Calculated properties

Calculations on Li$_{3}$LaSb$_{2}$ (P$\bar{3}$m1) with derived from G0W0 from r2SCAN yield a calculated G₀W₀ quasiparticle band gap of 0.40 eV. With derived from G0W0 from r2SCAN, we obtain for SrGaSnH (P3m1) a calculated G₀W₀ quasiparticle band gap of 1.04 eV. With derived from G0W0 from r2SCAN, we obtain for CaLa$_{2}$GeI$_{4}$ (P$\bar{3}$m1) (gap: G0W0, wavelength: 1064, thickness: 500) a calculated G₀W₀ quasiparticle band gap of 0.82 eV.